First-principles data

DFT (r2SCAN) run on 2H-tungsten(IV) selenide, neutral point defect O(i), 24-atom host supercell, W-rich regime (remark: doubtful: it includes the strain energy of another functional's geometry) finished: formation enthalpy = 0.0 eV
PBE+D3(BJ) run on ordered AlSe0.5S0.5 [R3m] finished: V/N = 23 Å3/atom
MACE-MPA-0 (machine-learned potential) run on NaLuO2 [I41/amd], (001) slab, 10.1 Å slab finished: surface energy per unit area = 0.9 J/m2
DFT (r2SCAN) run on ordered PdGe0.5Si0.5 [Pmn21], (100) slab, 7.0 Å slab (remark: doubtful: it includes the strain energy of another functional's geometry) finished: surface energy per unit area = 1.3 J/m2
DFT (LDA) run on Y2STe2 [Amm2] finished: bulk modulus B0 = 55 GPa
DFT (r2SCAN) run on diamond cubic Si [Fd-3m], neutral Si vacancy, 32-atom cell finished: total spin magnetic moment of the cell = 2 Bohr magnetons, max. atomic spin moment ms = 0.143 Bohr magnetons
DFT-PBE run on CsCl-type AlRu, point defect Nb(Al), 6.25% Nb doping finished: DOS near EF (about ±0.4 eV) = 0.706 states/eV per atom
DFT-PBEsol run on Ru2Pt [R32], point defect Cu(Ru) (next to 6 Pt and 6 Ru), 1/16 substitution finished: DOS near EF (about ±0.4 eV) = 1.107 states/eV per atom
DFT-PBE run on BaSrPt2Sb6 [C2], neutral Pt vacancy (site 2 of 2), 30-atom cell, from the pure elements finished: formation enthalpy = 0.9 eV
SevenNet-0+D3(BJ) (machine-learned potential) run on InGa3Se3S [P3m1] finished: modulus of rigidity (Hill average) = 14.31 GPa, E_Hill = 37.05 GPa, elastic stiffness constant C11 = 74.38 GPa, elastic stiffness constant C12 = 28.87 GPa, elastic stiffness constant C13 = 10.81 GPa, elastic stiffness constant C33 = 40.40 GPa
PET-OMAD-S (machine-learned potential) run on CaZrBi2 [R-3m] finished: elastic stiffness constant C44 = 42.72 GPa, ν_VRH = 0.298, longitudinal wave velocity of the polycrystalline aggregate = 3.344 km s⁻¹, aggregate shear-wave velocity VS = 1.794 km s⁻¹, Debye temperature derived from elastic moduli = 194.3 K
r2SCAN+D3(BJ) run on hcp elemental silver, (0001) slab, 11.8 Å slab finished: workfunction = 4.5 eV; vs lab value: Ag (Fm-3m): work function = 4.7 eV (photoelectric)
PBE+D3(BJ) run on Bi2Te3 [R-3m], sheet, 2 layers finished: valence band maximum below the vacuum level = 5.0 eV; vs lab value: Bi2Te3 (R-3m): ionisation energy = 5.3 eV (photoemission threshold)
GW (G₀W₀@PBE) run on wurtzite aluminium antimonide [P63mc] finished: calculated energy band gap = 1.6 eV; vs lab value: AlSb (phase not stated): band gap = 1.6 eV (indirect, conduction minimum at X)
DFT-PBEsol run on Al2B2As3Sb [Cm], (010) slab, 3.7 Å slab finished: electron affinity (EA) = 4.0 eV
r2SCAN+rVV10 run on Sn2TeS2Se [Cm], 2D slab, 1L finished: calculated energy band gap = 0.0 eV
DFT-PBE run on Hg3Zn3TeS2Se3 [P31m] (remark: doubtful: the gap is so narrow that the bands may be crossed or inverted) finished: calculated energy band gap = 0.1 eV
PET-OMat-S (machine-learned potential) run on IrNiSi2 [Pmc21], (010) slab, 17.9 Å slab finished: surface energy per unit area = 2.5 J/m2
PBE+D3(BJ) run on Ga4Te2SeS [Pm], 2D slab, 2 ML finished: calculated energy band gap = 1.0 eV
DFT-PBEsol run on AuCu3-type LuPd3, point defect Pt(Pd), 1/24 substitution (remark: doubtful) finished: DOS near EF (about ±0.4 eV) = 0.500 states/eV per atom
DFT-PBE run on ordered Hf0.5Ti0.5O2 [Pmn21], point defect Cl(O) (site 1 of 4), 1/16 substitution finished: total spin magnetic moment of the cell = 1 Bohr magnetons, max. atomic spin moment ms = 0.258 Bohr magnetons
DFT-PBE run on Ir3Rh [I4/mmm], (100) slab, 7.6 Å slab finished: DOS near EF (about ±0.2 eV) = 1.573 states/eV per atom
PET-OMAD-S (machine-learned potential) run on B4AlAs5 [Imm2] finished: ΔEf = 0.0 eV per atom
DFT-PBEsol run on AlBN2 [Cm] finished: smallest interatomic separation = 1.488 Å